First-principles data

Formula; Space group; Case; Functional; Remark; Result
Ga₃In₂P₅; No. 119; neutral Ga vacancy (site 2 of 2), 30-atom cell, from the pure elements; LDA; doubtful: it includes the strain energy of another functional's geometry; energy of formation 4.7 eV
Ba8Bi5Se; I-4; neutral Ba vacancy (9-fold site), 28-atom cell; N12; -; DOS within ~0.4 eV of EF 0.742 states/eV per atom